DFT results

Compound; Symmetry; Case; Method; Remark; Result
bare monoclinic HfO2(-111); -; band of the Mo-O stretch of O bonded to two Hf and Mo (one mode per cell) at the reacting site after the step MoO2Cl2 → MoO2Cl* + Cl*, 1.3 nm² cell; rev-vdW-DF2; "such values missed their lab check in r2SCAN+rVV10; the product may have lower forms"; vibrational frequency in the harmonic approximation 697 cm-1
gaseous Y(NH2); -; name: amidoyttrium; ωB97X-D3(BJ); -; "harmonic vibrational wavenumber (mode 1 of 6, in increasing order) 340 cm-1; harmonic vibrational wavenumber (mode 2 of 6, in increasing order) 470 cm-1; harmonic vibrational wavenumber (mode 3 of 6, in increasing order) 605 cm-1; harmonic vibrational wavenumber (mode 4 of 6, in increasing order) 1532 cm-1; harmonic vibrational wavenumber (mode 5 of 6, in increasing order) 3529 cm-1; harmonic vibrational wavenumber (mode 6 of 6, in increasing order) 3620 cm-1"
gaseous RhO2⁻; -; singlet, anion of: rhodium dioxide; ωB97X-D3(BJ); -; "harmonic vibrational wavenumber (mode 1 of 3, in increasing order) 180 cm-1; harmonic vibrational wavenumber (mode 2 of 3, in increasing order) 928 cm-1; harmonic vibrational wavenumber (mode 3 of 3, in increasing order) 970 cm-1"
β-gallium oxide; -; H_i–O_i, charge +1, at a 3-fold site of O, C1 symmetry, local vibrational mode: the 3rd highest of 4, mainly a stretch of O-O; PBEsol at r2SCAN's lattice; its lab check passed, but had no case like this; harmonic wavenumber for a supercell of 80 lattice sites with single-k-point sampling 1029 cm-1
H–Si(100)(2×1) with one Si–H bond per dimer atom; -; band of the Si-H stretch of SiH bonded to three Si (one mode per cell) at the reacting site after the step Si-H* + SiMe3Cl → Si-SiMe3* + HCl, 1.2 nm² cell; rev-vdW-DF2; the product may have lower forms; vibrational frequency in the harmonic approximation 2107 cm-1
otherwise H-terminated Ge(110); -; band of the Ge-H stretch of GeH bonded to four Ge (one mode per cell) at the reacting site after the step GeH3* → GeH* + H2(g) (at two bonded surface atoms (Ge-GeH3 and Ge-H)), 1.4 nm² cell; r2SCAN+rVV10; the product may have lower forms; "vibrational frequency in the harmonic approximation 2029 cm-1; 0→1 transition wavenumber (Morse oscillator estimate) 1946 cm-1; harmonic wavenumber ν̃ of the deuterated analogue (D instead of H) 1444 cm-1"
α-cristobalite SiO2(101) surface with 4.9 NH2/nm²; -; band of the scissor of NH2 bonded to Si (4 modes per cell) at the reacting site after the step N-H* + HfCl4 → N-HfCl3* + HCl, 1.6 nm² cell; HSE06-D3(BJ); "such values missed their lab check in r2SCAN+rVV10; one of several forms of this termination; the product may have lower forms"; intensity-weighted harmonic frequency ΣI_iω_i/ΣI_i 1591 cm-1
HZO; Pc; H_i–H_i, polar orthorhombic phase, Hf and Zr in alternate (001) planes, charge 0, C1 symmetry, local vibrational mode: the 2nd highest of 4, a rattling of H2 mixed with its rotation, which is far from harmonic; RPBE at r2SCAN's lattice; -; vibrational frequency in the harmonic approximation 1175 cm-1